We ran DFT-PBEsol on NbO₁₂Ti₅ (C2/m) (biaxial ε_∥ = -2.4%, (001) plane) and found that its E_strain is 16.65 meV/atom and its average in-plane normal stress (+ tensile, − compressive) is -10.50 GPa.